Simulation summary

compound & space group & theory & auxiliary-field QMC cohesive energy E_coh [eV/atom] & relative correlation contribution to the cohesive energy [%] \\
\hline
BaMg2O3 & Immm & AFQMC on cohesion (with the RPA's size correction) & 5.12 & 34 \\
ordered Sr0.5Ca0.5S & P4/nmm & AFQMC on cohesion (with the RPA's size correction) & 4.82 & 27 \\